Computed values

* rock-salt ZrN in Fm-3m, dilute F solute on N's site: r²SCAN (remark: with a chemical potential of -3.43 eV for the replaced atom) heat of solution from its element -3.29 eV
* hexagonal WC in P-6m2, dilute Mn solute: r²SCAN (remark: it replaces W) heat of solution at saturation 1.38 eV, change of volume -4.2 Å³ per solute atom
* sinoite (Si2N2O), nearest-neighbor O_N–O_N pair: HSE binding energy (positive if they attract) (O_N(+1) + O_N(+1) → O_N–O_N(+2)) -0.86 eV, binding energy (positive if they attract) (O_N(-1) + O_N(-1) → O_N–O_N(-2)) 0.61 eV
* orthorhombic Sr2DyCu2GaO7(411) surface in Ima2, orthorhombic, terminated by O over O (out of Cu2O5) and Sr, from the bulk band edges: r²SCAN (remark: 4f levels left out) electron affinity 4.06 eV
* monoclinic Li3TiF6(010) surface, terminated by 3 Li over Li6F12, from the bulk band edges: r2SCAN+U ionization potential 4.49 eV
* trigonal La2O2(CN2) in P-3m1, trigonal, (01-11) face, terminated by O over N, from the bulk band edges: HSE electron affinity 0.86 eV
* beta-Ga2O3 in C2/m, F on O's site next to Sn on Ga's site: HSE binding energy (positive if they attract) (Fermi level at the host's own trapped hole's level) -0.77 eV, binding energy (positive if they attract) (Fermi level at mid-gap) -0.77 eV, binding energy (positive if they attract) (Fermi level at the conduction band's bottom) 0.01 eV, binding energy (positive if they attract) (between neutral defects) 0.01 eV
* cubic Nd3Au3Bi4(100) surface in I-43d, cubic, terminated by half a layer of Nd2Au2 over 2 Bi: r2SCAN+rVV10 outer atoms move out from slab middle (Nd) -0.46 Å, outer atoms move out from slab middle (Au) -0.62 Å
* tetragonal ordered Cd0.5Zn0.5Te in I-42d, tetragonal, In_Cd defect, in the growth that favours it most: r2SCAN+rVV10 with HSE06 band edges formation energy with Fermi level at valence band top (charge +1) -0.70 eV, formation energy with Fermi level at valence band top (charge -1) 2.82 eV
* GaTe1−xSex (x = 0.25) in P6_3/mmc, hexagonal, random solid solution: HSE calculated band gap 1.15 eV
* θ-Al2O3, V_Al-mediated Ge_Al diffusion, doubly negative: RPA+ on r2SCAN's orbitals (remark: this method missed its lab check) migration barrier (along [0 1 0]) 3.07 eV
* rhombohedral ordered BaTe0.5Se0.5(10-11) surface in R-3m, rhombohedral, terminated by half a layer of Se over Ba, from the bulk band edges: r2SCAN+rVV10 electron affinity 2.97 eV
* corundum-type In2O3(01-12) surface, terminated by O over In: r²SCAN outer atoms move out from slab middle (O) -0.03 Å
* InGaZnO4 in P2/m, Sn on In's site next to a vacancy of Zn, an ordered alloy: HSE (remark: the host may rearrange around Sn_In–v_Zn(+1); Sn_In–v_Zn can rearrange into a lower defect; the host may rearrange around v_Zn(+1); a lower state of v_Zn(+1) may be missing) binding energy (positive if they attract) (Fermi level at the valence band's top) -1.18 eV
* orthorhombic WCoP(001) surface in Pnma, orthorhombic, terminated by W over P: r²SCAN surface energy 2.59 J/m2
* orthorhombic BiTi8O7 in Cmmm, orthorhombic, dilute-limit S incorporation: r²SCAN (remark: it replaces O; with a chemical potential of -5.18 eV for the replaced atom) heat of solution from its element -1.74 eV
* tetragonal ZnCN2 in I-42d, tetragonal, Al_Zn defect, in equilibrium with the phases into which the crystal would decompose: r2SCAN with HSE06 band edges (remark: further charges may be stable) formation energy with Fermi level in mid gap 1.17 eV
* rhombohedral Al6C3N2 in R-3m, rhombohedral, Mg_Al defect, site 6c at 0 0 0.31, in the growth that favours it most: r2SCAN with HSE06 band edges (remark: further charges may be stable; Its formation energy is below zero at every Fermi level, so either the crystal takes up this defect in bulk, or a competing phase that would limit it isn't listed) formation energy with Fermi level in mid gap -0.48 eV
* tetragonal HoNi2B2C(112) surface in I4/mmm, tetragonal, terminated by B over HoNi2C: r²SCAN outer atoms move out from slab middle (B) -0.18 Å
* monoclinic ordered In0.5Al0.5S in C2/m, monoclinic: r2SCAN+rVV10 formation energy -0.89 eV/atom
* monoclinic BaSb2Se4 in P2_1/c, monoclinic, H_i defect, in the growth that favours it most: r2SCAN+rVV10 with HSE06 band edges formation energy with Fermi level at valence band top (charge +1) 0.53 eV, formation energy with Fermi level at valence band top (charge 0) 1.88 eV, formation energy with Fermi level at valence band top (charge -1) 2.52 eV
* trigonal ordered Cd0.2Zn0.8S in P3m1, trigonal, Zn_i defect: r2SCAN with HSE06 band edges (remark: further charges may be stable) unpaired electrons (charge +2) 0.00, unpaired electrons (charge +1) 1, unpaired electrons (charge 0) 0.00
* Mo in Im-3m, dilute Mn solute: r²SCAN (remark: it replaces Mo) heat of solution from its element 0.28 eV, heat of solution at saturation 0.28 eV, change of volume -1.9 Å³ per solute atom, solute moment 3.4 μB
* monoclinic AgZnGaS3 in Cm, monoclinic, V_S defect, site 2a at 0.5 0 0.7: DD-RSH-CAM (remark: further charges may be stable) transition level above valence band (+2/0) 0.80 eV, transition level below conduction band (+2/0) 1.66 eV